First-principles data

Formula  Method  Interfacial work of separation [J m⁻²]  Minimum interfacial distance [Å]  Interfacial dipole [eV]
hexagonal ZnS(10-10) [4H polytype]/AlInP2(100) [zincblende (110)]  r2SCAN+rVV10  0.60  2.33  0.41